First-principles data

With HSE06 hybrid DFT, we obtain for amorphous indium hafnium zinc oxide (In:Hf:Zn = 3:1:2 in atomic ratio) with interstitial hydrogen (remark: a learned potential made the glass; the activation energy is too high, to judge by measurements on In-Ga-Zn oxides) a standard deviation over samples of the long-range migration barrier from the deepest site (charge +1) of 0.20 eV.